Calculated properties

Task: estimate the DFT-HSE06 result for the F_O-F_O complex in α-quartz germania (charge +1, spin 1/2, about C1 symmetry, nucleus: O with 2 Ge at 1.74 to 1.76 Å, 3.07 Å from the atom with the most spin) (remark: this charge is never the stable one).
Answer: spin-up minus spin-down p occupation in the atom's PAW sphere 0.013 electrons

Q: What does RPBE give for the N_B-Mg_B complex in h-boron nitride (q = +2, C1, experimental lattice constants)?
A: The shortest N–N bond length at the defect is 1.284 angstrom.

Task: estimate the rev-vdW-DF2 result for TaF₅ on TaSi₂(101̄2) with Si termination and an Ta precoverage of 17.7 per nm² (slab area 1.53 × 10⁻¹⁴ cm² per cell) (remark: this method missed its lab check on clean surfaces; an adsorbed state may be short-lived; the layer has a lower arrangement that the search missed).
Answer: E_ads (negative if bound) -4.69 eV and ΔΔE_ads vs. clean surface (positive = weaker binding) -3.97 eV

Q: What does PBEsol on rescaled r²SCAN geometries give for P trapped at a vacancy of Si in Ni2Si [Pnma] (P next to 9 Ni, including the vacancy's formation, P taken from PH3 with release of H2, removed Si referred to the pure element) (remark: not checked against measurements)?
A: The dissolution energy neglecting zero-point vibrations is 0.35 eV and the dissolution energy with r2SCAN zero-point correction is 0.17 eV.

Q: What does DD-RSH-CAM give for the point defect Ga_In in InAlP₂ [P4̄m2]?
A: The only stable charge state is 0.00 e.

Task: estimate the PBEsol on HSE06 geometries result for the point defect Cr_Al in α-aluminum oxide (charge +2, spin 1/2, about C1 symmetry, nucleus: O with 1 Cr at 1.82 Å and 3 Al at 1.92 to 2.07 Å, 1.82 Å from the atom with the most spin).
Answer: Fermi contact hyperfine coupling a_iso of ¹⁷O 0.83 MHz, A_dip(¹⁷O) (A∥ = A_iso + 2A_dip) -11.9 MHz and local spin population from Voronoi analysis 0.049 electrons

Q: What does LAK ΔSCF on r²SCAN geometries give for a random atom in In-Zn-O in the amorphous phase (In:Zn at. ratio 1:1) (without defects) (remark: not checked against measurements; a learned potential made the glass)?
A: The average O 1s binding energy shift of 56 sites with respect to the O average in the defect-free film is -0.01 eV, the O 1s chemical shift with respect to the average O 1s binding energy in the defect-free film, lowest of 56 sites is -0.49 eV, the E_b(O 1s, highest of 56 sites) − E_b(O 1s, defect-free film mean) is 0.50 eV, the 1-sigma scatter of the oxygen 1s core-electron binding energy shift (ΔCEBE) across 56 sites is 0.26 eV, the relative O 1s binding energy (O mean in the defect-free film set to zero), mean across the 3 sites with 2 In + 1 Zn coordination is -0.21 eV and the relative O 1s binding energy (O mean in the defect-free film set to zero), mean across the 20 sites with 2 In + 2 Zn coordination is 0.12 eV.

Task: estimate the RPBE//rev-vdW-DF2 result for the reaction Ru(cymene)(chd)* → Ru(cyclo[CH2CHCHCHCHCH])(cymene)* + H* on Ru(10-15) precovered with 5.9 CO per nm² (1.69 nm² cell, chd: 1,3-cyclohexadiene, cymene: p-cymene) (remark: the barrier may be too high, as the path starts above the reactants' lowest state).
Answer: difference in gas-referenced transition-state energy between the covered and clean surfaces (covered − clean) 3.71 eV

Q: What does r²SCAN on PBEsol geometries give for randomly distributed F_Si substitutional defects in titanium disilicide (TiSi₂) [Fddd] (defect-to-lattice-site ratio 6.2:100, corresponding to 9% of the silicon positions) (remark: many defects may have changed form on relaxing)?
A: The approx. Ti share of PDOS(E_F) is 81 %, the approx. Si share of PDOS(E_F) is 17 % and the approx. F share of PDOS(E_F) is 2 %.

Task: estimate the HSE06 on r²SCAN geometries result for a Zn atom (bonded to 3 O and 1 H; to 4 O without the defect; 1.80 Å from the defect) at an O vacancy holding two H (charge +2; as one H on metal and a hydroxyl; the missing O was bonded to 1 In, 1 Ga and 2 Zn; nearest metals Ga at 1.9 Å, Zn at 2.0 Å, In at 2.6 Å, Ga at 3.3 Å and Zn at 3.5 Å) in amorphous In-Ga-Zn oxide (In:Ga:Zn = 1:1:4) (remark: such values missed their lab check; a learned potential made the glass; the structure isn't a minimum in HSE06).
Answer: ⁶⁷Zn NMR quadrupolar coupling parameter C_Q -22.1 MHz

Q: What does rev-vdW-DF2 give for an ordered monolayer of the carboxylic acid C12H24O2 (R-COOH → RCOO* + H*, R = undecyl, H* on a surface anion) on bare (101̄0)-oriented AlN surface (4.32 molecules/nm², 2 per cell) (remark: not checked against measurements)?
A: The ΔE_rxn per molecule (vs uncoated surface + gas, negative if favourable) is -4.77 eV and the areal reaction energy ΔE/A (uncoated surface and gas as reference, ΔE < 0 favorable) is -20.6 eV/nm².

Task: estimate the DFT-r2SCAN result for an added P atom in cobalt disilicide (CoSi₂) [Fm3̄m] (kick-out configuration on an Co site) (remark: a host atom left its site as it relaxed; probably only metastable against splitting into two defects).
Answer: relaxation volume in a 192-site supercell 14.4 Å³, distance from the point-defect atom to the closest cobalt atom 2.11 angstrom and Bader charge on the P point-defect atom -1.43 e

Task: estimate the result of a mean-field microkinetic model on optB88-vdW//rev-vdW-DF2 (worse than guessing on published processes) for thermal ALD of copper on Cu(111) from Cu(acac)(P(CH₃)₃) then Si₂H₆ (doses: 10 Pa for 2 s then 100 Pa for 10 s, with 5 s purges, acac: acetylacetonate) (remark: this model missed its lab check; the model has no sink for the precursor's carbon, so any that stays limits growth; unlimited, CVD-like growth from an endless supply of gas, with solid SiO2 favoured).
Answer: net Cu GPC at 100 °C 57000 atoms/nm²

Q: What does harmonic transition-state theory on optB88-vdW//rev-vdW-DF2 give for the reaction Al(CH3)2Cl* → Al(CH3)Cl* + CH3* on Al-terminated γ-TiAl(110) precovered with 8.8 CH3 per nm² (slab area 1.37 × 10⁻¹⁴ cm² per cell) (remark: the same calculation in rev-vdW-DF2 missed its lab check on clean surfaces' barriers; the layer has a lower arrangement that the search missed; the barrier may be too high, as the path starts above the reactants' lowest state; the saddle has no imaginary mode on a rigid slab; the surface itself rearranges; counts from the reactant's rearranged layer; the top may be too high, as its layer is in a higher form than the reactant's; the search may have missed a lower arrangement of the layer; may include a further rebuilding of the surface; the layer is metastable; any barrier to entering the layer is left out; DFT didn't follow the whole path; may be too fast, as any rise to the separated fragments isn't counted)?
A: The log10 of the reactive sticking coefficient at 300 °C, neglecting site blocking by the layer is -9.0.

Task: estimate the DFT-r2SCAN result for scandium and vanadium co-doped tetragonal-phase HfO₂ (P42/nmc), at 9.38% and 9.38% of cation sites, respectively (zero stress, one Hf₂₆Sc₃V₃O₆₄ special quasirandom structure (SQS)) (remark: not checked against measurements; the tetragonal cell is distorted, and is tetragonal only on average).
Answer: shortest lattice parameter of the pseudocubic cell 5.021 angstrom, b_pc (a_pc ≤ b_pc ≤ c_pc) 5.076 angstrom and pseudocubic long-axis length 5.220 angstrom

Task: estimate the HSE06 on r²SCAN geometries result for an In atom (bonded to 6 O; 3.53 Å from the defect) at an O vacancy (charge 0; the missing O was bonded to 3 Ga; nearest metals Ga at 1.4 Å, Ga at 1.8 Å, Ga at 2.2 Å, Ga at 3.4 Å and Ga at 3.4 Å) in In-Ga-O in the amorphous phase (In:Ga at. ratio 1:5) (remark: such values missed their lab check, which had only other elements; a learned potential made the glass).
Answer: C_Q (e²qQ/h) of ¹¹⁵In 250 MHz

Task: estimate the r²SCAN ΔSCF on r²SCAN+rVV10 geometries result for a surface Si atom (bonded to 3 Si, and to Cl of the adsorbate; 0.2 Å above the adsorbate-free surface's top heavy atom) beside reacted SiCl4 (split into Cl3Si (on Si) and Cl (on Si)) on bare Si(111), with adatoms and rest atoms (2×2) (coverage 0.65 per nm²) (remark: its lab check passed, but had no case like this; the real surface's full reconstruction is left out; other products may be lower).
Answer: E_B(Si 2p3/2) (adsorbate-free surface E_vac = 0, calibrated to one experimental line) 105.09 eV, silicon 2p3/2 core-electron binding energy shift (ΔCEBE) from the same level in the substrate 1.02 eV, Si 2p3/2 initial-state shift vs. the substrate line 1.01 eV and Si 2p3/2 core-level shift from the substrate line (final-state part only) 0.01 eV

Q: What does r²SCAN + one-dimensional multiphonon theory with HSE06 coupling give for the C_Si-C_Si complex in beta-silicon nitride [P6₃/m] (spin magnetic moments of 0 and 1 μB in charge states 0 and -1, respectively, metastable in charge state -1) (remark: one charge is never the lowest (negative U); the pair isn't bound at some charges; other routes probably dominate; such values missed their lab check badly, and real capture can be far faster)?
A: The direct MPE hole capture cross section at 300 K (initial charge -1) is 2.5e-20 cm².

Task: estimate the transition-state theory with Eckart tunneling on ωB97M-V//ωB97X-D3(BJ) result for the gas-phase ligand-exchange reaction BBr₃ + BCl₃ → BBr₂Cl + BBrCl₂ (remark: not checked against measurements).
Answer: log10 of the fraction of collisions leading to reaction at 100 °C (high-pressure limit) -13.6, log10 of the fraction of collisions leading to reaction at 200 °C (high-pressure limit) -11.8, log10 of the fraction of collisions leading to reaction at 300 °C (high-pressure limit) -10.6 and log10 of the fraction of collisions leading to reaction at 400 °C (high-pressure limit) -9.8

Task: estimate the r²SCAN+rVV10 on rev-vdW-DF2 geometries result for an ordered monolayer of the thiol C10H5F17S (R-SH → RS* + H*, R = 1H,1H,2H,2H-perfluorodecyl, H* on a surface anion) on bare tetragonal SrTiO3(001), TiO2-ended (1.65 molecules/nm², 1 per cell) (remark: not checked against measurements).
Answer: ΔE_rxn per molecule (vs uncoated surface + gas, negative if favourable) -2.51 eV

Task: estimate the ωB97M-V with measured sublimation enthalpies result for the reaction WH2Cp2(g) + 20 N2O(g) → W(s) + 10 CO2(g) + 6 H2(g) + 20 N2(g) (remark: this method missed its lab check).
Answer: ΔH(298 K) of reaction -61.32 eV

Task: estimate the LAK on r²SCAN geometries result for an In atom (bonded to 5 O; to 6 O without the defect; 2.36 Å from the defect) at interstitial H (charge -1; as a hydroxyl; nearest metals In at 2.4 Å, Ga at 2.4 Å, In at 2.6 Å, In at 2.6 Å and In at 3.1 Å) in amorphous In-Ga oxide (In:Ga = 2:1) (remark: such values missed their lab check, which had only other elements; a learned potential made the glass; metals trap two of the electrons, and in HSE06 such forms are almost never as stable as charge +1; includes a lasting rearrangement of the glass; the sign means little, as η is near 1).
Answer: C_Q (e²qQ/h) of ¹¹⁵In 150 MHz

Task: estimate the PBE0-D3(BJ)/SMD//B3LYP-D4 result for HO₂⁻-mediated oxidation of the Si-Si bond of SiF₃-Si(SiH₃)(GeH₃)₂ (cluster model for SiGe) in water (3 extra explicit H2O, [etchant] = 1 M, multistep oxidation pathway) (remark: this method missed its lab check; no saddle was found, so a constrained structure stands in for it).
Answer: Gibbs energy of activation Δ‡G for TS1 measured from the isolated reactants (formation of the Si-O bond, 25 °C) 30.0 kJ/mol

Task: estimate the DFT-r2SCAN result for the (311) surface of C [Fd-3m] (18.2 Å slab, relaxed in the 1×1 cell, cut between atomic planes 0.80 Å apart, for the C atom 0.30 Å below the outermost atom).
Answer: vertical shift from the bulk lattice site (positive towards the vacuum) -0.14 angstrom, displacement parallel to the surface from the ideal bulk site 0.10 angstrom, q_Bader -0.13 e and minimum C-C distance 1.341 angstrom

Q: What does rev-vdW-DF2 give for solid Cr(C8H13O3)3 (C8H13O3 has SMILES CC([O-])=CC(=O)OC(C)(C)C) (molecular solid, space group: P21/c, formula units per primitive cell: 4, packing: hypothetical, from the Fe analog)?
A: The average length of the Cr–O bonds is 1.962 angstrom, the minimum intermolecular H–H distance is 2.03 angstrom, the shortest intermolecular carbon–hydrogen contact distance is 2.75 angstrom and the shortest intermolecular oxygen–hydrogen contact distance is 2.51 angstrom.

Task: estimate the r²SCAN+rVV10 result for a neutral Al atom on Si's site in H-covered Si(001)-2×1, strained by −3.0% in its plane (2.22 nm² cell) (remark: its k-points omit Γ, so the gap may be too wide).
Answer: highest occupied level of the slab (with Al in the top atomic layer, without that site's H, relative to vacuum) -4.80 eV and lowest unoccupied level of the slab (with Al in the top atomic layer, without that site's H, relative to vacuum) -3.69 eV

Q: What does HISS give for V_O near the interface of orthorhombic Hf₀.₅Zr₀.₅O₂ with its (100) face on amorphous SiO₂ (offset 0.3 Å from interface no. 2 toward the interior of the orthorhombic Hf₀.₅Zr₀.₅O₂) (remark: one site in one model; shallow levels aren't counted; the defect moves or rebonds away from this site; a charge that is stable in HSE06 wasn't tried in r2SCAN)?
A: The stable charge state with the Fermi level at the VBM of orthorhombic Hf₀.₅Zr₀.₅O₂ is 2 e and the lowest-energy charge state with the Fermi level at the conduction-band minimum of orthorhombic Hf₀.₅Zr₀.₅O₂ is -2 e.

Q: What does DD-RSH-CAM give for the point defect Ba_Hf in hafnon (hafnium orthosilicate) (remark: this charge state isn't settled)?
A: The nearest-neighbor Ba-O distance (charge state -2) is 2.38 angstrom and the off-center distance of the Ba dopant, charge state -2 is 0.01 angstrom.

Q: What does r²SCAN on HSE06 geometries give for the Y_Zr-La_Zr complex in monoclinic zirconium dioxide (charge -1, spin 1/2, about C1 symmetry, nucleus: O with 1 O at 2.14 Å, 3 Zr at 2.21 to 2.25 Å and 1 Y at 2.48 Å, 2.14 Å from the atom with the most spin) (remark: this charge is never the stable one; in a test radical the isotropic part was over 25% off the all-electron value)?
A: The Fermi contact hyperfine coupling a_iso of ¹⁷O is -83.5 MHz and the A_dip(¹⁷O) (A∥ = A_iso + 2A_dip) is -62.4 MHz.

Q: What does DFT-r2SCAN give for an O atom (bonded to 1 In, 1 Ga and 1 Zn; to 1 In, 1 Ga and 2 Zn without the defect; 3.11 Å from the defect) at an O vacancy with one H 2.2 Å away (charge -1; as H on metal; the missing O was bonded to 2 In and 1 Ga; the metals nearest to the vacant site are In at 1.4 Å, In at 1.9 Å, Ga at 2.9 Å, Zn at 3.0 Å and Ga at 3.1 Å) in low-density a-InGaZnO₄ model with ρ = 5.53 g·cm⁻³ (remark: not checked against measurements; a learned potential made the glass; it may ionize in a larger cell; metals trap two of the electrons, and in HSE06 such forms are almost never as stable as charge +1; without the cell's charged background, about 0.2 eV higher per unit of positive charge; with the core hole its sign may differ)?
A: The initial-state O 1s core-level binding energy shift relative to the O average in the defect-free film is -0.07 eV and the initial-state chemical shift of the O 1s XPS binding energy from the same atom's defect-free value is -0.22 eV.

Task: estimate the DFT-HSE06 result for the Si_Ga-Ca_Ga complex in wurtzite gallium(III) nitride [P6₃mc] (charge +1, spin 1/2, about C1 symmetry, nucleus: Ca with 4 N at 2.20 to 2.26 Å, part of the defect, 2.26 Å from the atom with the most spin).
Answer: quadrupole coupling constant e²qQ/h of ⁴³Ca -2.75 MHz, nuclear quadrupole coupling asymmetry η 0.32, local spin population from Voronoi analysis 0.043 electrons, s contribution to the site's PAW-sphere spin magnetisation 0.005 electrons, spin-up minus spin-down p occupation in the atom's PAW sphere 0.011 electrons and d-orbital spin population in the atom's PAW sphere 0.027 electrons

Q: What does r²SCAN ΔSCF on r²SCAN+rVV10 geometries give for a surface Ga atom (bonded to 3 O, and to N of the adsorbate; 0.1 Å below the adsorbate-free surface's top heavy atom) beside the adsorbed product of the step NH3 → NH2* + H* (NH3 dissociates at a bond to H) on bare β-Ga2O3(010) (coverage 0.73 per nm²) (remark: its lab check passed, but had no case like this; the surface is metastable, as it has a lower form; the product may have lower forms)?
A: The gallium 2p3/2 core-electron binding energy shift (ΔCEBE) from the same level in the substrate is 0.74 eV, the Ga 2p3/2 initial-state shift vs. the substrate line is 0.66 eV and the Ga 2p3/2 core-level shift from the substrate line (final-state part only) is 0.08 eV.